Calculations on a film with its surfaces parallel to the (101̄0) planes of Pt₃GeBi₅ (thickness: approx. 11 Å, indexing: ordered cell) with TASK yield an electron work function of 4.0 eV.
With r²SCAN, we obtain for CoCuSnBi(112̄0) (space group P3m1) (8.1 Å thin film) an electron work function of 4.5 eV.
With r²SCAN, we obtain for NiSeS(001) (space group P2₁3) (8.5 Å thin film) an electron work function of 4.9 eV.
Calculations on Sc₂In₂S(112̄0) (space group R3̄m) (7.0 Å thin film) with EV93 yield an electron work function of 2.9 eV.
With GGA-PBEsol, we obtain for a film with its surfaces parallel to the (101̄0) planes of Y₃RhGa₃Sn₂ (around 12 Å in thickness, indices relative to the ordered structure's axes, outermost Sn exchanged for Ge) an electron work function of 3.2 eV.
With HISS, we obtain for Sc₃TiIr₄(110) (space group P4/mmm) (8.7 Å thin film) an electron work function of 4.3 eV.
With GGA-PBEsol, we obtain for a film with its surfaces parallel to the (110) planes of Mn₂CoZn (ca. 8 Å thick) (remark: doubtful) an electron work function of 4.5 eV.
Calculations on TiIr₂Ga(100) (space group I4/mmm) (4.1 Å thin film) with BLYP yield an electron work function of 3.9 eV.
Calculations on Ir₂Al₈Ge(010) (space group C2/m) (21.4 Å thin film) with r²SCAN yield an electron work function of 4.3 eV.
With r²SCAN, we obtain for W₇Ni₆(101̄1) (space group R3̄m) (12.2 Å thin film) an electron work function of 4.6 eV.
Calculations on a film with its surfaces parallel to the (100) planes of LaAuGaAl₂ (~9 Å thick ({100} of the parent tetragonal lattice), outermost Al replaced by Zn) with r²SCAN yield an electron work function of 3.9 eV.
With GGA-PBEsol, we obtain for HfTaSi(100) (space group P4/nmm) (5.7 Å thin film) an electron work function of 4.2 eV.